orthorhombic UO2Br (space group Cmcm), +0.8% uniaxial strain parallel to [100] | vdW-DF2 | total magnetic moment per atom 0.2 μB/atom